Computed values

PBE+D3(BJ) run on silica (#5), uniaxial [010] strain of -2% finished: electron effective mass = 0.58 m_e [expt.: SiO2 (amorphous): electron mass 0.5 m_e (film, tunnelling effective mass, thermally grown thin oxide, Fowler-Nordheim tunnelling)]
GGA-PBEsol run on Sr2HfTiO6 (#25) (remark: doubtful) finished: electron effective mass = 1.64 m_e
GGA-PBE run on BeCdSi2P4 (#82) finished: electron effective mass = 0.35 m_e
r2SCAN+rVV10 run on HfZrSnO6 (#156), pressure: 5 GPa finished: electron effective mass = 0.71 m_e